DFT results

When LuHfPd$_2$ (Pm) is calculated with MACE-MPA-0 (machine-learned potential), the energy of mixing from LuPd and HfPd in the Cmcm structure is 42.11 meV/atom.